Simulation summary

elementary reaction TaNF$_4$* + H* → TaNF$_3$* + HF* on ε-TaN(10$\bar{1}$1) with N termination / rev-vdW-DF2 (remark: a lower path, on which other bonds change too, may exist; a much lower path may exist; a reactant or product has no intact minimum) / r(Ta···F) of the scissile bond in the transition structure 3.31 Å / transition-state F–H distance for the bond being formed 1.17 Å / transition-state imaginary-mode wavenumber with immobile slab atoms, sign dropped 857 cm-1 / net Bader charge of the adsorbate at the transition state -0.93 e / ZPE correction to E$_a$,fwd -0.05 eV